[r2SCAN] RaAl4 (I4/mmm): density = 4.49 g/cm3, ΔE vs. competing phases = -81 meV/atom, cohesive energy per atom = 3.35 eV/atom, electronic DOS g(EF) = 0.23 per eV per atom
[r²SCAN+U] Ni29Ir2O32 (#12): cell volume per atom = 9.4 Å³/atom
[r2SCAN] Hf3Pb2CN (#11): density = 12.14 g/cm3, ΔE vs. competing phases = 62 meV/atom, cohesive energy per atom = 6.20 eV/atom, electronic DOS g(EF) = 0.22 per eV per atom
[r2SCAN] Sr29La2O32 (Cmmm): formation energy from the elements = -3.01 eV/atom
[G0W0 with spin-orbit coupling] AlAsO4 (R-3): calculated VBM–CBM gap = 5.39 eV
[r2SCAN] TiSi39C40 (Pm): formation energy from the elements = -0.29 eV/atom
[HSE06] CaMgCd2S4 (Pc): calculated VBM–CBM gap = 3.30 eV
[r2SCAN] La4Gd12Al16O47 (#6): cell volume per atom = 10.6 Å³/atom
[the study of doping limits (r²SCAN, against HSE06's band edges)] Hf2SnO6 (P42/mnm): p-type pinning energy relative to the VBM = 0.79 eV, n-type Fermi-level limit below EC = 0.48 eV
[r2SCAN] TlNb3O8 (#35) (remark: with most of the surface rearranged): flatness of the equilibrium crystal shape = 1.01, fractional area of the dominant set of symmetry-equivalent faces on the Wulff polyhedron = 44 %, weighted surface energy of the Wulff shape = 0.77 J/m^2, formation energy at a particle size of 5 nm = -2.554 eV/atom, sphericity of the Wulff shape = 0.89
[r2SCAN] Ag2FeS3 (#9): modulus of rigidity = 10 GPa, Young's modulus E = 28 GPa
[r2SCAN] PrAl3C3 (#187): formation energy from the elements = -0.28 eV/atom
[r2SCAN] Sc6Ta3C8Br (#162): incompressibility = 196 GPa
[HSE06] Ac4O5S (#164): calculated direct band gap = 4.33 eV, calculated energy gap including spin-orbit interaction = 4.23 eV
[r²SCAN+rVV10] ZnIn10Al8SiP20 (#1): cell volume per atom = 22.6 Å³/atom
[r2SCAN] CaBi2O4 (P42/mbc): formation energy from the elements = -1.83 eV/atom
[HSE06] Al5C3N (#186): calculated direct band gap = 2.45 eV
[r2SCAN] Sc3TaC2NBr (P63mc), (0001) surface: surface energy γ = 0.21 J/m^2
[r²SCAN+rVV10] NaBiO3 (R-3c), no spin: density = 6.47 g/cm3, cohesive energy per atom = 3.73 eV/atom; vs experimental value: NaBiO3 (R-3): density = 6.5 g/cm³ (given as relative density)
[r2SCAN] ErScNi (#141): modulus of rigidity = 29 GPa, Young's modulus E = 77 GPa
[r²SCAN+rVV10] Ti15S28(0001) slab (#149): workfunction = 5.68 eV
[r2SCAN] MoFe6Sn4 (I4/mmm): formation energy from the elements = 0.21 eV/atom
[HSE06] SrSnSe2 (P21/c): calculated direct band gap = 1.47 eV, calculated energy gap including spin-orbit interaction = 1.38 eV
[r2SCAN] Nb2Re (P-3m1), (01-12) surface: workfunction = 4.03 eV